BaMgAsCl (P4/nmm) by HSE (remark: without LO-TO splitting) → highest-frequency Γ mode without LO–TO splitting 287 cm-1